First-principles data

When rhombohedral ordered In0.5Ga0.5Se in R3m is calculated with PET-OMAD-S+D3(BJ) (machine-learned potential), the cell volume per atom is 25.0 A^3/atom.